r2SCAN gives CaTiO3 (space group Pna21) an optical permittivity ε_opt of 5.33, a lowest optical phonon frequency ω_opt(Γ) of 52 1/cm, a maximum phonon frequency ω_max at Γ (with NAC) of 831 1/cm and a mean infrared-active phonon frequency of 93 1/cm. Measurements on CaTiO3 (Pnma) find an electronic permittivity of 6 (300 K).

PBEsol predicts that the (100) surface of Os4AlSi3 (space group Im-3m) has a γ_surf of 2.57 J/m².

r²SCAN with the gap of HSE06, with independent particles gives In3Ga3TeSe5Cl6 (space group P-1) an extinction coefficient k of the film at 193 nm of 1.09 and an index of refraction of the film at 193 nm of 2.18.

r2SCAN gives Ge2SiN4 (space group P21/m) a V/N of 11.7 Å³ per atom.